When NiRhAl₂ [P3m1] is calculated with HSE06 hybrid DFT, the C13 is 88.77 GPa, the C33 is 315.3 GPa, the C44 is 48.34 GPa, the Poisson's ratio (Voigt–Reuss–Hill average) is 0.315, the longitudinal sound speed in the polycrystalline material is 5.817 km s⁻¹ and the transverse sound velocity vt of the polycrystalline aggregate is 3.025 km s⁻¹.
We ran r2SCAN meta-GGA on Sc₂Te₃ [R3̄c] and found that its C13 is 38.99 GPa, its C33 is 86.50 GPa, its C44 is 32.98 GPa, its Poisson's ratio (Voigt–Reuss–Hill average) is 0.284, its longitudinal sound speed in the polycrystalline material is 4.108 km s⁻¹ and its transverse sound velocity vt of the polycrystalline aggregate is 2.256 km s⁻¹.
We ran DFT (PBEsol) on ordered CdS₀.₄Se₀.₂Te₀.₄ [I4̄m2] and found that its C13 is 44.01 GPa, its C33 is 59.08 GPa, its C44 is 20.94 GPa, its Poisson's ratio (Voigt–Reuss–Hill average) is 0.362, its longitudinal sound speed in the polycrystalline material is 3.579 km s⁻¹ and its transverse sound velocity vt of the polycrystalline aggregate is 1.663 km s⁻¹.
We ran DFT (PBEsol) on ordered CsNaS₀.₅Te₀.₅ [P4mm] and found that its C13 is 14.58 GPa, its C33 is 29.86 GPa, its C44 is 7.76 GPa, its Poisson's ratio (Voigt–Reuss–Hill average) is 0.284, its longitudinal sound speed in the polycrystalline material is 2.879 km s⁻¹ and its transverse sound velocity vt of the polycrystalline aggregate is 1.581 km s⁻¹.